Computed values

Compound & Symmetry & System & Method & Remark & Vacancy–solute binding energy, positive for attraction [eV] \\
\hline
titanium disilicide (TiSi$_2$) & Fddd, #70 & vacancy-assisted Ir migration, replacing titanium, with a titanium-site vacancy as its partner, axes labelled in order of increasing length a, b, c & RPBE on r2SCAN geometries & not checked against measurements & 0.44 \\
molybdenum mononitride (MoN) & Pnma, #62 & vacancy-assisted Re migration, replacing molybdenum, paired with a molybdenum vacancy, with b < c < a & optB86b-vdW on r2SCAN geometries & not checked against measurements; the perfect host can distort, which makes this less sure & 0.26 \\
Mo$_3$Al & Pm$\bar{3}$n, #223 & vacancy-assisted Ge migration, from substitutional Ge on the Mo sublattice plus an Mo vacancy, the most stable pair having Ge on an Al site & optB86b-vdW on r2SCAN geometries & not checked against measurements; the host rearranges differently round the pair and the lone vacancy & 1.43 \\
zirconium disilicide (ZrSi$_2$) & Cmcm, #63 & vacancy-assisted Bi migration, on Si's site, paired with a Si vacancy, axes c < a < b & PBEsol on r2SCAN geometries & not checked against measurements & 0.44 \\
titanium diboride (TiB$_2$) & P6/mmm, #191 & vacancy-assisted Y migration, occupying the Ti lattice site, associated with a missing Ti atom & optB86b-vdW on r2SCAN geometries & not checked against measurements; may not be converged with the cell's size & -0.11 \\
hafnium mononitride (HfN) & Fm$\bar{3}$m, #225 & vacancy-assisted Ca migration, occupying the Hf lattice site, associated with a missing Hf atom & optB86b-vdW on r2SCAN geometries & not checked against measurements & 0.03 \\
IrSi & Pnma & La migration by the vacancy mechanism, on Si's site, paired with a vacancy of Si, axes b < a < c & optB86b-vdW on r2SCAN geometries & not checked against measurements; may not be converged with the cell's size; the host rearranges differently round the pair and the lone vacancy; in the lowest pair an atom of Ir has filled the Si vacancy and left its own site empty & 2.62 \\
OsAl & Pm$\bar{3}$m, #221 & vacancy-assisted Mn migration, occupying the Al lattice site, associated with a missing Al atom & PBEsol on r2SCAN geometries & not checked against measurements; in the lowest pair an atom of Os has filled the Al vacancy and left its own site empty & 0.01 \\
purple gold (AuAl$_2$) & Fm$\bar{3}$m, #225 & vacancy-assisted Ir migration, occupying the Al lattice site, associated with a missing Al atom & optB86b-vdW on r2SCAN geometries & not checked against measurements & 1.28 \\
ruthenium monosilicide (RuSi) & Pm$\bar{3}$m, #221 & vacancy-assisted Rh migration, occupying the Si lattice site, associated with a missing Si atom & PBEsol on r2SCAN geometries & not checked against measurements & -0.01 \\
Ru2Al3 & I4/mmm & V migration by the vacancy mechanism, on Ru's site, paired with a vacancy of Ru & optB86b-vdW on r2SCAN geometries & not checked against measurements & 0.17 \\
Ti$_2$CN & I4$_1$/amd, #141 & vacancy-assisted Ni migration, ordered-alloy cell, substitutional defect at Ti as a complex with a Ti monovacancy & DFT-r2SCAN & not checked against measurements & 0.05 \\
rhodium silicide (RhSi) & Pnma, #62 & vacancy-assisted vanadium migration, substitutional on the Rh site, paired with a Rh vacancy, b < a < c setting & PBEsol on r2SCAN geometries & not checked against measurements & 0.21 \\
Pd2Si & P-62m & Sb migration by the vacancy mechanism, on Pd's site, paired with a vacancy of Pd & optB86b-vdW on r2SCAN geometries & not checked against measurements; the host rearranges differently round the pair and the lone vacancy & 0.45 \\
divanadium nitride (V$_2$N) & P$\bar{3}$1m, #162 & vacancy-assisted Ta migration, occupying the V lattice site, associated with a missing V atom & RPBE on r2SCAN geometries & not checked against measurements & 0.19 \\
Ni2Al3 & P-3m1 & Os migration by the vacancy mechanism, on Ni's site, paired with a vacancy of Ni & PBEsol on r2SCAN geometries & not checked against measurements & 0.11 \\
RuTi & Pm$\bar{3}$m, #221 & vacancy-assisted Li migration, occupying the Ru lattice site, associated with a missing Ru atom & optB86b-vdW on r2SCAN geometries & not checked against measurements & 0.03 \\
molybdenum disilicide (MoSi$_2$) & I4/mmm, #139 & vacancy-assisted Pd migration, occupying the Mo lattice site, associated with a missing Mo atom & PBEsol on r2SCAN geometries & not checked against measurements; may not be converged with the cell's size & 0.25 \\
hafnium diboride (HfB$_2$) & P6/mmm, #191 & vacancy-assisted W migration, occupying the Hf lattice site, associated with a missing Hf atom & DFT-r2SCAN & not checked against measurements; may not be converged with the cell's size & 0.65 \\
tantalum mononitride (TaN) & P$\bar{6}$2m, #189 & vacancy-assisted Ge migration, occupying the Ta lattice site, associated with a missing Ta atom & RPBE on r2SCAN geometries & not checked against measurements; may not be converged with the cell's size; a structure wasn't relaxed in its final electronic state & -0.29 \\
ScAl & Pm-3m & Os migration by the vacancy mechanism, on Al's site, paired with a vacancy of Al & PBEsol on r2SCAN geometries & not checked against measurements & 0.16 \\